Computed values

| formula | space group | case | theory | remark | result |
|---|---|---|---|---|---|
| rutile SnO2 | P42/mnm | Co on Sn's site, in its lowest form at each charge | DD-r2SCAN | not checked against measurements | relaxation volume in charge state -1 with the Fermi level at the valence band maximum -3.7 Å^3; relaxation volume ΔV_rel of the -1 charge state, Fermi energy at the conduction band edge -12.3 Å^3 |
| 3C-SiC | F-43m | interstitial Pd, in the lowest form on its migration path | r2SCAN | not checked against measurements | relaxation volume in charge state +1 with the Fermi level at the valence band maximum 19.1 Å^3; relaxation volume ΔV_rel of the +1 charge state, Fermi energy at the conduction band edge 18.6 Å^3 |
| diamond-cubic Ge | Fd-3m | Sb on Ge's site next to a vacancy of Ge, in its lowest form at each charge | r2SCAN | - | defect relaxation volume for q = 0 -8.4 Å^3; lowest (most negative or least positive) strain derivative of the formation energy among defect orientations, (001) biaxial tension, q = 0 14 meV/%; largest (most positive or least negative) strain derivative of the formation energy among defect orientations, (001) biaxial tension, q = 0 119 meV/%; strain derivative of the defect formation energy for uniaxial stress along [110] (tensile strain positive), charge state 0, minimum over defect orientations -11 meV/%; maximum ∂E_form/∂ε over orientations, uniaxial tension along [110] with lateral relaxation, charge state 0 116 meV/% |
| sinoite (Si₂N₂O) | - | Al at an interstitial site, in the lowest-energy configuration along its migration path | PBEsol | not checked against measurements | relaxation volume in charge state +3 with the Fermi level at the valence band maximum -28.4 Å^3; relaxation volume ΔV_rel of the +3 charge state, Fermi energy at the conduction band edge 2.7 Å^3 |